* hafnium tantalum nitride (HfTaN) (space group P4/nmm, No. 129): PBEsol calculated E$_{gap}$ 0.00 eV
* calcium lanthanum telluride (CaLa$_2$Te$_4$) (space group I-42d, No. 122), (211) surface plane: r²SCAN+rVV10 (remark: perhaps lowered by a distortion) specific surface energy 0.64 J/m2
* MgCuAgSiS$_4$ (space group Pc, No. 7): r2SCAN (remark: without LO-TO splitting) highest phonon wavenumber at q = 0 (without LO–TO splitting) 520 cm-1
* Ruddlesden–Popper Zr$_2$Ba$_3$O$_7$: Meep, on r²SCAN with the gap of HSE06 WGP ER (λ = 193 nm) 21.0 dB, wire-grid polarizer transmittance at 193 nm 25 %
* weberite-type Ca$_2$Sb$_2$O$_7$: r²SCAN, of the electrons alone, at long wavelengths n$_{max}$ − n$_{min}$ 0.019, refractive index (RI) 1.913
* VRbHP$_2$O$_8$ (space group Pc, No. 7), temperature: 300: Boltzmann equation in PET-OMat, on a structure that the potential relaxed and DFT didn't average phonon linewidth-to-frequency ratio at room temperature from the Boltzmann transport equation with a machine-learned interatomic potential 8.30 %
* Li$_8$Mg intermetallic (space group I4/mmm, No. 139): phonons alone in r²SCAN, at 300 K electron MFP at room temperature (r²SCAN, incl. SOC correction if any) 10.1 nm, resistivity due to phonon scattering at room temperature, calculated with the r2SCAN functional and any correction for spin-orbit interaction 12.35 μΩ-cm
* Mn5O8 (space group C2/m): r²SCAN+rVV10 bulk modulus B 167 GPa
* CsHgIn$_6$ intermetallic (space group R-3m, No. 166): r2SCAN net magnetic moment μ 0.00 μB/atom
* terbium sulfide (TbS) (space group Pm-3m, No. 221): PBEsol density 8.34 g/cm³, DOS at the Fermi level 0.87 per eV per atom [experimental value: TbS (NaCl type, Fm-3m): density = 7.56 g/cm³]
* TiNb$_4$Mo$_3$ intermetallic (space group R-3m, No. 166), (11-20) surface plane: PBEsol work function Φ 4.56 eV
* Zn3Al2Te6 (space group R3): HSE06 hole Fermi surface complexity factor (HSE06) 1.5, m$_h$* in the lightest direction (HSE06) 0.45 m₀, largest eigenvalue of the HSE06 hole effective mass tensor 1.28 m₀, HSE06 minimum direct VB1–VB2 splitting near the VBM 0.00 eV, assured p-type complexity factor at the HSE06 level 1.5, assured HSE06 hole DOS effective mass 1.05 m₀